NaLi$_2$Ni(CO$_3$)(PO$_4$) (P2$_1$, #4); r2SCAN+U; magnetic moment: 0.00 μB/atom